Simulation summary

Task: estimate the r²SCAN+rVV10 result for Sc2Ge2Te5 in P-3m1 (+0.5% biaxial strain in the (11-20) plane).
Answer: energy relative to the unstrained cell 0.276 meV/atom and mean in-plane stress, positive in tension 0.372 GPa

Q: What does PBE give for Ag1 Cu1 Zn2 in P4/mmm, no. 123 (+4.5% uniaxial strain along [110])?
A: The mean transverse strain is -1.532 %.

Task: estimate the MS2 result for a freestanding sheet of S1 Se1 Zr1 (on the lattice of SnSSe).
Answer: theoretical smallest direct gap 1.575 eV

Task: estimate the PBE result for Co2 Ni1 Si1 in Fm$\bar{3}$m, no. 225.
Answer: density of states within about 0.2 eV of the Fermi level 1.261 states/eV per atom, mean Fermi velocity 2.262 10⁵ m/s, spin polarisation near the Fermi level -55.54 % and largest spin moment on one atom 0.915 μB

Task: estimate the PBE result for Al1 In3 O6 in R3, no. 146 (+1.6% biaxial strain in the (0001) plane, other dimensions held) (remark: doubtful).
Answer: hole mass (harmonic mean over directions) 1.879 m_e and energy relative to the unstrained cell 7.459 meV/atom

Q: What does PBEsol give for Cu1 Ga1 S1 Se1 in Pmm2, no. 25?
A: The bulk modulus is 78 GPa.

Task: estimate the PBEsol result for SnSiO4 in P-3m1.
Answer: mean electron mass 0.43 electron masses

Q: What does PBE+U give for Al9 Eu1 Ni3 in R32, no. 155?
A: The energy of formation is -0.44 eV per atom.

Q: What does revPBE give for Ge2 Pb2 Y1 in P$\bar{3}$m1, no. 164?
A: The density of states within about 0.2 eV of the Fermi level is 0.368 states/eV per atom.

Task: estimate the PBE result for As2 Sb2 Zn4 Zr1 in P4/mmm, no. 123 (+3% biaxial strain in the (001) plane, other dimensions held).
Answer: density of states within about 0.2 eV of the Fermi level 0.315 states/eV per atom and mean in-plane stress, positive in tension 3.257 GPa

Q: What does PET-MAD-S 1.6 (machine-learned potential) give for aluminum titanate in Cmc2$_1$, no. 36 (+3% uniaxial strain along [010], other dimensions held)?
A: The energy relative to the unstrained cell is 9.683 meV/atom and the uniaxial stress, positive in tension is 9.787 GPa.

Q: What does PBE+U give for Fe1 Mo1 O6 Pb2 in C2/m, no. 12?
A: The largest spin moment on one atom is 4.300 μB.